Calculated properties

amorphous SiO2 with 4.1×10¹⁴ OH/cm², reaction O-H* + MoO2Cl2 → O-MoO2Cl* + HCl at a full inhibitor layer of phenylphosphonic acid (bound by PhPO3H2 + OH* → PC6H6O3* + H2O; 3.4 per nm²), 1.45 nm² of surface per supercell
functional: r2SCAN+rVV10
remark: not checked against measurements; a surface atom is drawn up, over an unknown barrier; one patch of a glass that a learned potential made; the slab has a lower form
adsorbed-product state energy with respect to the isolated reactants: 0.57 eV
ΔE, separated reactants → separated products: 0.58 eV

W(110) surface covered by half a monolayer of oxygen on triply coordinated sites in a (2×1) pattern, reaction RuCp2 → C10H9Ru* + H* (by C-H scission, with the H going to the surface's O; RuCp2 = bis(cyclopentadienyl)ruthenium), 1.13 nm² supercell, gas pressure 10 Pa
functional: transition-state theory on rev-vdW-DF2//r2SCAN+rVV10
remark: this method missed its lab check on sticking probabilities; the product can fall back, so it assumes a further step that takes 1 s; with estimated vibrations
log10 of net reaction events per site per second at 150 °C, disregarding competing reactions: -9.8
log10 of net reaction events per site per second at 250 °C, disregarding competing reactions: -10.4
log10 of net reaction events per site per second at 350 °C, disregarding competing reactions: -10.8
log10 of net reaction events per site per second at 450 °C, disregarding competing reactions: -11.1

bare Ru(0001), reaction Hf(NMe2)4 → Hf(NMe2)3* + NMe2* (Hf(NMe2)4 = tetrakis(dimethylamido)hafnium) at a full inhibitor layer of butyltrihydroxysilane (bound by Si(nBu)(OH)3 → SiC4H11O3* + ½ H2; 5.1 per nm²), 1.57 nm² cell, gas at 10 Pa
functional: transition-state theory on rev-vdW-DF2//r2SCAN+rVV10
remark: not checked against measurements; a surface atom is drawn up, over an unknown barrier; from a constrained structure, not a true saddle; includes a rearrangement of the surface; its electronic state is in doubt; the inhibitors move aside, over an unknown barrier; with estimated vibrations
log10[k(250 °C)/s⁻¹] for the adsorbed precursor state reacting: -57.3

amorphous HfO2 with 6.7×10¹⁴ OH/cm², reaction Hf(NEtMe)4 → HfC12H32N4(H)* (in which the surface's O-H bond parts, with what it took from the surface in brackets; Hf(NEtMe)4 = tetrakis(ethylmethylamido)hafnium) at a full inhibitor layer of (dimethylamino)trimethylsilane (bound by SiMe3(NMe2) + H* → SiC3H9* + C2H7N; 2.5 per nm²), 1.19 nm² supercell, gas pressure 10 Pa
functional: transition-state theory on r2SCAN+rVV10
remark: not checked against measurements; an unconfirmed saddle; one patch of a glass that a learned potential made; with estimated vibrations
log10 of forward reaction events per site per second at 250 °C, disregarding the reverse reaction: -1.5

bare TiN(100), (cyclopentadienyl)tris(dimethylamido)zirconium adsorbed on a full inhibitor layer of butanethiol (bound by BuSH → C4H9S* + ½ H2; 5.6 per nm²), 1.78 nm² cell
functional: r2SCAN+rVV10
remark: the reference layer relaxed to a lower form
interatomic distance of the closest molecule–inhibitor hydrogen–hydrogen pair: 2.16 angstrom
height of the precursor Zr atom above the topmost heavy atom of the undisturbed layer: 4.1 angstrom
net Bader charge on the adsorbed molecule: 0.01 e